Relaxed structures from a DFT study of Rh(acac)(CO)2 adsorbed on Rh(211) precovered with 11.2 B per nm²

They can include metastable forms and reference structures, such as a clean host or a free molecule. Learned potentials proposed many of the starting structures, and made any amorphous part.

A slab (B20C7H7O4Rh121), relaxed in rev-vdW-DF2 with the first 60 atoms held:
159
Lattice="13.4753 0 0 -2.6951 13.2031 0 0 0 27.5" pbc="T T F"
Rh 6.738 0 6
Rh -0.27 1.32 6
Rh 6.199 2.641 6
Rh -0.808 3.961 6
Rh 5.66 5.281 6
Rh -1.347 6.601 6
Rh 5.121 7.922 6
Rh -1.887 9.242 6
Rh 4.582 10.562 6
Rh -2.426 11.883 6
Rh 2.156 0.44 6.778
Rh 8.624 1.76 6.778
Rh 1.617 3.081 6.778
Rh 8.085 4.401 6.778
Rh 1.078 5.721 6.778
Rh 7.546 7.042 6.778
Rh 0.539 8.362 6.778
Rh 7.007 9.682 6.778
Rh 0 11.002 6.778
Rh 6.468 12.323 6.778
Rh 11.05 0.88 7.556
Rh 4.043 2.2 7.556
Rh 10.511 3.521 7.556
Rh 3.504 4.841 7.556
Rh 9.972 6.161 7.556
Rh 2.965 7.482 7.556
Rh 9.433 8.802 7.556
Rh 2.426 10.122 7.556
Rh 8.894 11.443 7.556
Rh 1.887 12.763 7.556
Rh 0 0 8.334
Rh 6.468 1.32 8.334
Rh -0.539 2.641 8.334
Rh 5.929 3.961 8.334
Rh -1.078 5.281 8.334
Rh 5.39 6.601 8.334
Rh -1.617 7.922 8.334
Rh 4.851 9.242 8.334
Rh -2.156 10.562 8.334
Rh 4.312 11.883 8.334
Rh 8.894 0.44 9.112
Rh 1.887 1.76 9.112
Rh 8.355 3.081 9.112
Rh 1.347 4.401 9.112
Rh 7.816 5.721 9.112
Rh 0.808 7.042 9.112
Rh 7.277 8.362 9.112
Rh 0.27 9.682 9.112
Rh 6.738 11.002 9.112
Rh -0.269 12.323 9.112
Rh 4.312 0.88 9.89
Rh 10.78 2.2 9.89
Rh 3.773 3.521 9.89
Rh 10.241 4.841 9.89
Rh 3.234 6.161 9.89
Rh 9.702 7.482 9.89
Rh 2.695 8.802 9.89
Rh 9.163 10.122 9.89
Rh 2.156 11.443 9.89
Rh 8.624 12.763 9.89
Rh 13.187 1.311 10.637
Rh 6.161 2.64 10.623
Rh 12.647 3.957 10.633
Rh 5.628 5.29 10.638
Rh 12.102 6.604 10.647
Rh 4.58 10.543 10.619
Rh 11.039 11.883 10.649
Rh 4.003 13.181 10.647
Rh 5.103 7.91 10.654
Rh 11.562 9.242 10.66
Rh 2.136 0.436 11.427
Rh 8.533 1.742 11.39
Rh 1.59 3.072 11.428
Rh 8.03 4.397 11.415
Rh 1.017 5.707 11.371
Rh 0.475 8.359 11.391
Rh 6.973 9.661 11.436
Rh -0.052 11.002 11.404
Rh 6.411 12.292 11.386
Rh 7.507 7.031 11.452
Rh 4.057 2.179 12.197
Rh 10.401 3.501 12.245
Rh 3.55 4.809 12.24
Rh 9.894 6.139 12.217
Rh 9.36 8.778 12.22
Rh 8.817 11.418 12.244
Rh 10.937 0.849 12.259
Rh 2.996 7.526 12.266
Rh 2.468 10.124 12.272
Rh 1.874 12.798 12.268
Rh 6.543 1.313 13.022
Rh -0.518 2.655 13.047
Rh 6.056 3.911 13.007
Rh 4.451 11.894 13.033
Rh 0.085 0.004 13.085
Rh -1.002 5.309 13.084
Rh 5.507 6.593 13.141
Rh -1.501 7.943 13.14
Rh 5 9.22 13.127
Rh -2.039 10.572 13.129
B 2.008 5.966 13.167
B 9.152 1.879 13.338
B 1.265 8.64 13.285
B 0.871 10.989 13.28
B 6.984 12.281 13.365
B 8.345 4.421 13.455
B 7.658 7.021 13.518
B 7.23 9.611 13.493
Rh 1.912 1.825 13.715
B 3.869 1.049 13.978
Rh 1.319 4.282 13.99
B 12.176 1.095 14.083
B 11.608 3.791 14.085
B 11.025 6.374 14.053
B 10.51 8.985 14.057
B 10.021 11.629 14.09
Rh -0.223 12.506 14.146
Rh 0.665 6.974 14.334
Rh 3.891 3.394 14.601
B 5.173 5.051 14.615
Rh 0.046 9.662 14.555
B 4.183 10.503 14.579
B 3.874 13.083 14.639
Rh 8.553 0.355 14.665
Rh 9.917 4.763 14.744
Rh 9.347 7.372 14.675
B 4.63 7.793 14.724
Rh 8.88 10.032 14.704
Rh 10.597 2.173 14.812
Rh 6.247 10.922 14.818
Rh 2.332 11.626 14.779
Rh 8.439 12.696 14.802
Rh 7.896 2.889 14.858
Rh 7.224 5.465 14.94
Rh 3.341 6.071 14.861
Rh 2.779 8.933 14.85
Rh 6.709 8.207 15.033
B 5.905 3.399 15.088
Rh 5.332 1.237 15.462
B 1.093 13.15 15.482
C 3.006 5.989 16.773
Rh 4.156 7.724 16.797
C 2.435 8.882 16.768
C 7.211 8.375 17.238
H 8.275 8.601 17.35
C 6.859 7.019 17.616
C 6.34 9.479 17.594
O 2.538 5.451 17.704
H 8.929 6.379 17.734
O 5.67 6.573 17.684
O 1.797 9.199 17.701
O 5.074 9.4 17.669
H 7.974 10.903 17.698
H 6.33 11.621 17.82
H 7.715 5.064 17.911
C 7.943 6.114 18.138
C 6.958 10.76 18.087
H 7.97 6.227 19.236
H 7.005 10.705 19.189

A slab (B20C7H7O4Rh121), relaxed in rev-vdW-DF2 with the first 60 atoms held:
159
Lattice="13.4753 0 0 -2.6951 13.2031 0 0 0 27.5" pbc="T T F"
Rh 6.738 0 6
Rh -0.27 1.32 6
Rh 6.199 2.641 6
Rh -0.808 3.961 6
Rh 5.66 5.281 6
Rh -1.347 6.601 6
Rh 5.121 7.922 6
Rh -1.887 9.242 6
Rh 4.582 10.562 6
Rh -2.426 11.883 6
Rh 2.156 0.44 6.778
Rh 8.624 1.76 6.778
Rh 1.617 3.081 6.778
Rh 8.085 4.401 6.778
Rh 1.078 5.721 6.778
Rh 7.546 7.042 6.778
Rh 0.539 8.362 6.778
Rh 7.007 9.682 6.778
Rh 0 11.002 6.778
Rh 6.468 12.323 6.778
Rh 11.05 0.88 7.556
Rh 4.043 2.2 7.556
Rh 10.511 3.521 7.556
Rh 3.504 4.841 7.556
Rh 9.972 6.161 7.556
Rh 2.965 7.482 7.556
Rh 9.433 8.802 7.556
Rh 2.426 10.122 7.556
Rh 8.894 11.443 7.556
Rh 1.887 12.763 7.556
Rh 0 0 8.334
Rh 6.468 1.32 8.334
Rh -0.539 2.641 8.334
Rh 5.929 3.961 8.334
Rh -1.078 5.281 8.334
Rh 5.39 6.601 8.334
Rh -1.617 7.922 8.334
Rh 4.851 9.242 8.334
Rh -2.156 10.562 8.334
Rh 4.312 11.883 8.334
Rh 8.894 0.44 9.112
Rh 1.887 1.76 9.112
Rh 8.355 3.081 9.112
Rh 1.347 4.401 9.112
Rh 7.816 5.721 9.112
Rh 0.808 7.042 9.112
Rh 7.277 8.362 9.112
Rh 0.27 9.682 9.112
Rh 6.738 11.002 9.112
Rh -0.269 12.323 9.112
Rh 4.312 0.88 9.89
Rh 10.78 2.2 9.89
Rh 3.773 3.521 9.89
Rh 10.241 4.841 9.89
Rh 3.234 6.161 9.89
Rh 9.702 7.482 9.89
Rh 2.695 8.802 9.89
Rh 9.163 10.122 9.89
Rh 2.156 11.443 9.89
Rh 8.624 12.763 9.89
Rh 13.192 1.32 10.634
Rh 6.168 2.63 10.616
Rh 12.641 3.963 10.643
Rh 5.617 5.284 10.607
Rh 5.109 7.92 10.622
Rh 4.557 10.552 10.62
Rh 11.037 11.883 10.648
Rh 4.017 13.187 10.641
Rh 12.075 6.595 10.683
Rh 11.569 9.236 10.66
Rh 2.143 0.443 11.426
Rh 8.548 1.742 11.389
Rh 1.6 3.079 11.415
Rh 8.007 4.388 11.376
Rh 1.025 5.706 11.418
Rh 7.473 7.024 11.386
Rh 0.479 8.342 11.433
Rh 6.959 9.667 11.4
Rh -0.045 11.008 11.404
Rh 6.416 12.299 11.392
Rh 4.064 2.195 12.203
Rh 3.523 4.814 12.22
Rh 2.993 7.479 12.23
Rh 2.499 10.094 12.247
Rh 1.924 12.849 12.246
Rh 10.958 0.854 12.254
Rh 10.384 3.522 12.313
Rh 9.833 6.134 12.34
Rh 9.324 8.748 12.296
Rh 8.81 11.414 12.26
Rh 6.564 1.345 13.034
Rh -0.486 2.671 13.045
Rh 6.043 3.932 12.967
Rh 5.517 6.576 13.036
Rh 4.457 11.898 13.049
Rh 0.107 0.014 13.087
Rh -1.012 5.349 13.139
Rh 5.008 9.244 13.058
Rh -2.06 10.583 13.088
Rh -1.546 7.9 13.15
B 1.057 11.204 13.196
B 9.22 1.765 13.333
B 1.738 6.239 13.326
B 8.597 4.578 13.36
B 8.003 7.06 13.379
B 1.328 8.19 13.362
B 7.384 9.768 13.418
B 6.892 12.307 13.398
Rh 1.94 1.859 13.722
Rh 1.38 4.331 13.923
B 3.883 1.114 14.018
B 12.195 1.101 14.081
B 11.67 3.765 14.101
B 10.556 9.051 14.092
B 10.034 11.654 14.099
Rh -0.176 12.542 14.136
Rh 0.203 9.676 14.186
Rh 3.927 3.464 14.626
B 5.244 5.092 14.588
B 4.73 7.792 14.579
B 4.195 10.469 14.593
B 3.841 13.079 14.616
Rh 8.524 0.378 14.731
Rh 7.992 3 14.693
Rh 3.411 6.148 14.698
B 11.652 6.51 14.711
Rh 6.838 8.208 14.732
Rh 2.895 8.833 14.735
Rh 10.632 2.156 14.839
Rh 7.332 5.554 14.767
Rh 0.496 6.936 14.814
Rh 8.923 10.075 14.795
Rh 6.261 10.887 14.813
Rh 2.363 11.576 14.84
Rh 8.411 12.704 14.773
Rh 10.125 4.825 14.918
Rh 9.557 7.436 14.888
B 5.977 3.373 14.995
Rh 5.361 1.255 15.484
B 1.132 13.161 15.485
Rh 11.262 6.452 16.725
C 9.516 7.616 16.82
C 10.18 4.664 16.853
C 0.905 7.182 17.061
H 1.484 3.858 17.23
H 1.965 7.427 17.175
H 2.667 5.206 17.325
C 0.58 5.803 17.327
O -0.603 5.335 17.42
O -1.261 8.173 17.405
C 0.006 8.268 17.361
H 1.593 9.745 17.379
H -0.072 10.413 17.466
C 1.687 4.844 17.669
O 9.021 7.988 17.817
C 0.582 9.591 17.783
O 9.893 4.118 17.851
H 1.714 4.728 18.766
H 0.638 9.603 18.886

A slab (B20C7H7O4Rh121), relaxed in rev-vdW-DF2 with the first 60 atoms held:
159
Lattice="13.4753 0 0 -2.6951 13.2031 0 0 0 27.5" pbc="T T F"
Rh 6.738 0 6
Rh -0.27 1.32 6
Rh 6.199 2.641 6
Rh -0.808 3.961 6
Rh 5.66 5.281 6
Rh -1.347 6.601 6
Rh 5.121 7.922 6
Rh -1.887 9.242 6
Rh 4.582 10.562 6
Rh -2.426 11.883 6
Rh 2.156 0.44 6.778
Rh 8.624 1.76 6.778
Rh 1.617 3.081 6.778
Rh 8.085 4.401 6.778
Rh 1.078 5.721 6.778
Rh 7.546 7.042 6.778
Rh 0.539 8.362 6.778
Rh 7.007 9.682 6.778
Rh 0 11.002 6.778
Rh 6.468 12.323 6.778
Rh 11.05 0.88 7.556
Rh 4.043 2.2 7.556
Rh 10.511 3.521 7.556
Rh 3.504 4.841 7.556
Rh 9.972 6.161 7.556
Rh 2.965 7.482 7.556
Rh 9.433 8.802 7.556
Rh 2.426 10.122 7.556
Rh 8.894 11.443 7.556
Rh 1.887 12.763 7.556
Rh 0 0 8.334
Rh 6.468 1.32 8.334
Rh -0.539 2.641 8.334
Rh 5.929 3.961 8.334
Rh -1.078 5.281 8.334
Rh 5.39 6.601 8.334
Rh -1.617 7.922 8.334
Rh 4.851 9.242 8.334
Rh -2.156 10.562 8.334
Rh 4.312 11.883 8.334
Rh 8.894 0.44 9.112
Rh 1.887 1.76 9.112
Rh 8.355 3.081 9.112
Rh 1.347 4.401 9.112
Rh 7.816 5.721 9.112
Rh 0.808 7.042 9.112
Rh 7.277 8.362 9.112
Rh 0.27 9.682 9.112
Rh 6.738 11.002 9.112
Rh -0.269 12.323 9.112
Rh 4.312 0.88 9.89
Rh 10.78 2.2 9.89
Rh 3.773 3.521 9.89
Rh 10.241 4.841 9.89
Rh 3.234 6.161 9.89
Rh 9.702 7.482 9.89
Rh 2.695 8.802 9.89
Rh 9.163 10.122 9.89
Rh 2.156 11.443 9.89
Rh 8.624 12.763 9.89
Rh 13.187 1.306 10.633
Rh 6.163 2.632 10.627
Rh 12.64 3.958 10.642
Rh 5.634 5.296 10.607
Rh 12.112 6.611 10.643
Rh 5.091 7.915 10.634
Rh 4.583 10.549 10.605
Rh 11.04 11.884 10.643
Rh 3.998 13.18 10.649
Rh 11.564 9.239 10.654
Rh 2.145 0.444 11.421
Rh 8.513 1.737 11.39
Rh 8.015 4.392 11.389
Rh 1.03 5.702 11.439
Rh 7.492 7.039 11.408
Rh 0.493 8.359 11.422
Rh 6.966 9.669 11.418
Rh -0.053 10.998 11.4
Rh 6.414 12.297 11.395
Rh 1.588 3.069 11.452
Rh 4.062 2.178 12.225
Rh 3.574 4.768 12.213
Rh 9.869 6.141 12.246
Rh 9.348 8.782 12.234
Rh 2.466 10.156 12.237
Rh 10.938 0.862 12.3
Rh 10.393 3.499 12.288
Rh 2.982 7.527 12.263
Rh 8.816 11.42 12.254
Rh 1.871 12.793 12.271
Rh 6.051 3.946 12.992
Rh 4.437 11.912 13.032
Rh 0.089 0.007 13.069
Rh 6.52 1.322 13.098
Rh -0.538 2.661 13.051
Rh -1.06 5.26 13.062
Rh 5.524 6.601 13.054
Rh -1.492 7.968 13.118
Rh 4.991 9.274 13.062
Rh -2.045 10.574 13.129
B 2.171 5.898 13.215
B 9.27 1.89 13.298
B 1.293 8.753 13.334
B 0.812 10.825 13.286
B 8.667 4.604 13.37
B 7.795 7.136 13.441
B 7.01 12.297 13.381
B 7.266 9.683 13.462
Rh 1.962 1.776 13.726
B 3.884 0.935 13.968
B 11.04 6.445 14.006
B 12.229 1.08 14.121
Rh 1.345 4.242 14.089
B 10.52 9.01 14.076
B 10.023 11.641 14.097
Rh -0.248 12.421 14.074
Rh 0.681 6.963 14.335
Rh 8.594 0.385 14.631
Rh 8.064 3.007 14.61
B 12.193 3.878 14.584
B 5.261 5.088 14.562
B 4.655 7.81 14.563
B 4.193 10.493 14.619
B 5.999 2.785 14.697
Rh 4.027 3.392 14.722
Rh 9.391 7.431 14.744
Rh 0.013 9.616 14.657
Rh 8.873 10.046 14.742
Rh 2.316 11.505 14.746
B 3.918 12.98 14.699
Rh 7.345 5.566 14.754
Rh 3.474 6.126 14.81
Rh 2.872 8.859 14.772
Rh 6.247 10.93 14.818
Rh 8.458 12.7 14.839
Rh 10.762 2.258 14.871
Rh 10.159 4.822 14.877
Rh 6.72 8.23 14.874
B 0.988 12.963 15.488
Rh 5.263 0.986 15.552
C 1.609 4.037 16.011
Rh -0.263 4.638 16.244
C 0.224 6.687 16.201
O 2.458 3.628 16.752
C 10.541 2.803 16.996
O 11.247 5.154 16.952
C 10.304 4.255 17.088
O -0.532 2.804 17.232
O 0.155 7.244 17.241
H 9.685 2.212 17.335
C 11.821 2.203 17.293
H 12.725 0.263 17.466
H 8.217 4.069 17.645
H 8.844 5.751 17.616
H 10.933 0.257 17.674
C 11.862 0.81 17.871
C 9.085 4.708 17.857
H 9.315 4.641 18.936
H 12.003 0.888 18.962

A slab (B20C7H7O4Rh121), relaxed in rev-vdW-DF2 with the first 60 atoms held:
159
Lattice="13.4753 0 0 -2.6951 13.2031 0 0 0 27.5" pbc="T T F"
Rh 6.738 0 6
Rh -0.27 1.32 6
Rh 6.199 2.641 6
Rh -0.808 3.961 6
Rh 5.66 5.281 6
Rh -1.347 6.601 6
Rh 5.121 7.922 6
Rh -1.887 9.242 6
Rh 4.582 10.562 6
Rh -2.426 11.883 6
Rh 2.156 0.44 6.778
Rh 8.624 1.76 6.778
Rh 1.617 3.081 6.778
Rh 8.085 4.401 6.778
Rh 1.078 5.721 6.778
Rh 7.546 7.042 6.778
Rh 0.539 8.362 6.778
Rh 7.007 9.682 6.778
Rh 0 11.002 6.778
Rh 6.468 12.323 6.778
Rh 11.05 0.88 7.556
Rh 4.043 2.2 7.556
Rh 10.511 3.521 7.556
Rh 3.504 4.841 7.556
Rh 9.972 6.161 7.556
Rh 2.965 7.482 7.556
Rh 9.433 8.802 7.556
Rh 2.426 10.122 7.556
Rh 8.894 11.443 7.556
Rh 1.887 12.763 7.556
Rh 0 0 8.334
Rh 6.468 1.32 8.334
Rh -0.539 2.641 8.334
Rh 5.929 3.961 8.334
Rh -1.078 5.281 8.334
Rh 5.39 6.601 8.334
Rh -1.617 7.922 8.334
Rh 4.851 9.242 8.334
Rh -2.156 10.562 8.334
Rh 4.312 11.883 8.334
Rh 8.894 0.44 9.112
Rh 1.887 1.76 9.112
Rh 8.355 3.081 9.112
Rh 1.347 4.401 9.112
Rh 7.816 5.721 9.112
Rh 0.808 7.042 9.112
Rh 7.277 8.362 9.112
Rh 0.27 9.682 9.112
Rh 6.738 11.002 9.112
Rh -0.269 12.323 9.112
Rh 4.312 0.88 9.89
Rh 10.78 2.2 9.89
Rh 3.773 3.521 9.89
Rh 10.241 4.841 9.89
Rh 3.234 6.161 9.89
Rh 9.702 7.482 9.89
Rh 2.695 8.802 9.89
Rh 9.163 10.122 9.89
Rh 2.156 11.443 9.89
Rh 8.624 12.763 9.89
Rh 13.189 1.314 10.624
Rh 6.165 2.626 10.629
Rh 12.645 3.952 10.625
Rh 5.624 5.285 10.611
Rh 12.107 6.598 10.646
Rh 5.081 7.926 10.642
Rh 11.571 9.246 10.64
Rh 4.571 10.559 10.608
Rh 11.038 11.889 10.64
Rh 4.003 13.187 10.652
Rh 2.149 0.448 11.428
Rh 8.535 1.74 11.404
Rh 1.6 3.074 11.41
Rh 8.013 4.391 11.362
Rh 1.059 5.703 11.446
Rh 7.449 7.021 11.418
Rh 0.495 8.349 11.449
Rh 6.951 9.675 11.386
Rh -0.043 11 11.411
Rh 6.415 12.308 11.398
Rh 4.072 2.2 12.222
Rh 3.555 4.813 12.205
Rh 2.515 10.154 12.245
Rh 10.943 0.857 12.263
Rh 10.389 3.51 12.312
Rh 9.873 6.137 12.284
Rh 3.011 7.41 12.275
Rh 9.324 8.775 12.266
Rh 8.804 11.429 12.268
Rh 1.898 12.84 12.285
Rh -0.501 2.646 13.025
Rh 6.066 3.99 12.985
Rh 0.094 0.028 13.07
Rh 6.551 1.365 13.109
Rh -1.035 5.31 13.067
Rh 5.453 6.58 13.12
Rh -1.592 7.892 13.064
Rh 5.024 9.254 13.056
Rh -2.06 10.606 13.073
Rh 4.465 11.924 13.057
B 0.977 11.149 13.239
B 8.703 4.572 13.329
B 1.607 8.608 13.253
B 9.189 1.794 13.359
B 8.193 7.152 13.356
B 7.431 9.861 13.387
B 6.894 12.354 13.412
Rh 1.942 1.85 13.736
Rh 1.428 4.337 13.745
B 2.785 5.909 13.823
B 3.854 1.051 14.014
B 10.547 9.076 14.032
B 12.187 1.104 14.098
B 11.711 3.747 14.132
Rh 0.867 6.897 14.133
B 10.057 11.688 14.12
Rh -0.253 12.491 14.141
Rh 0.096 9.591 14.358
Rh 3.99 3.501 14.635
B 11.696 6.518 14.605
B 4.208 10.492 14.594
Rh 8.046 3.046 14.657
B 5.441 5.053 14.707
Rh 7.494 5.638 14.658
B 4.882 7.909 14.681
Rh 6.944 8.265 14.677
B 3.844 13.023 14.671
Rh 8.526 0.387 14.767
B 5.977 2.941 14.758
Rh 2.989 8.838 14.816
Rh 8.957 10.102 14.801
Rh 6.277 10.903 14.812
Rh 2.329 11.534 14.835
Rh 8.418 12.717 14.8
Rh 10.636 2.172 14.861
Rh 10.226 4.905 14.869
Rh 9.653 7.457 14.888
Rh 3.929 6.244 15.409
Rh 5.275 1.097 15.549
B 1.018 13.062 15.506
C 1.127 6.72 16.059
Rh -0.758 7.263 16.285
C -0.245 9.297 16.257
O 2.002 6.371 16.814
C 10.037 5.421 17.003
O 10.756 7.766 16.992
C 9.808 6.872 17.112
O -1.034 5.4 17.227
H 9.179 4.831 17.34
C 11.315 4.81 17.291
O -0.229 9.844 17.302
H 12.211 2.864 17.459
H 10.416 2.863 17.646
H 8.337 8.366 17.621
H 7.72 6.682 17.664
C 11.345 3.411 17.858
C 8.585 7.326 17.873
H 11.472 3.479 18.951
H 8.813 7.271 18.953
